First-principles data

Within PBE, the (11-20) K5Cl4Br surface (space group R-3m) (film thickness 9.1 Å) is found to have an electron affinity of 1.58 eV.
The (0001) surface of D019 WCo3 (space group P63/mmc) (6.1 Å film) was studied in AM05 (remark: doubtful: it includes the strain energy of another functional's geometry), where its surface energy equals 3.43 J/m2.
A Sb atom occupying a Se lattice site in a sheet of HfSeTe (x_Sb = 14.3%) was studied in PBEsol (remark: doubtful), where its work function equals 5.07 eV.
Within PBEsol, Pt2CuAl (space group P4/mmm) is found to have a density of states within about 0.4 eV of the Fermi level of 0.222 states/eV per atom.
Within PBEsol+D3(BJ), the (0 0 1) SnAg2BaS4 surface (space group I222) (film thickness 4.2 Å) (remark: doubtful: it includes the strain energy of another functional's geometry) is found to have a surface energy of 0.62 J/m2.
Within PET-MAD-S 1.6 (machine-learned potential), the (0 1 0) Ga2AsN surface (space group Cm) (film thickness 16.0 Å) is found to have a surface energy of 0.60 J/m2.
the (1 1 0) Ga2Sc3N5 surface (space group I4/mmm) (film thickness 6.6 Å) was studied in PBEsol, where its surface energy equals 1.11 J/m2.
Within PBEsol, VLiOS (space group R3m) is found to have a volume of 11.0 Å³/atom.
A P atom occupying a S lattice site (site 2 of 2) in 4H-SnS2 (1 out of 16) was studied in PBE+D3(BJ), where its largest spin moment on one atom equals 0.213 μB.
Within MACE-MPA-0 (machine-learned potential), Nb substituting for Ti (site 3 of 3) in TiSiC2 (space group P3m1) (1 in 9) is found to have a substitution energy of 0.08 eV.
Within HSE06@PBE, the (1 0 0) CaLi2GeO4 surface (space group I-42m) (film thickness 5.1 Å) is found to have a calculated smallest direct gap of 5.171 eV.
VSe2 (space group P-3m1) was studied in r2SCAN (remark: not the ground state), where its density of states within about 0.2 eV of the Fermi level equals 0.422 states/eV per atom, its mean Fermi velocity equals 2.655 10⁵ m/s, its spin polarisation near the Fermi level equals 45.94 % and its largest spin moment on one atom equals 1.101 μB.
Within PBEsol, a Se atom occupying a N lattice site in TiN (space group I4/mmm) ((001)-oriented, in-plane biaxial strain of -0.75%, 1 of 16 sites doped) is found to have a substitution energy of 5.99 eV.
the (0 1 0) GaIn2AsP2 surface (space group Cc) (film thickness 6.2 Å) was studied in r2SCAN, where its mean distance to the nearest neighbour equals 2.419 Å, its distance between the film's outermost nuclei equals 4.764 Å and its shortest distance between two atoms equals 2.318 Å.
Within PBEsol, a Zr atom occupying a Sc lattice site in C15 Al2Sc (space group Fd-3m) (1 out of 8) is found to have a density of states within about 0.4 eV of the Fermi level of 0.516 states/eV per atom.
Within PBE, the (111) surface of alpha-AuTi3 (space group Pm-3m) (9.3 Å film) is found to have a surface energy of 1.79 J/m2.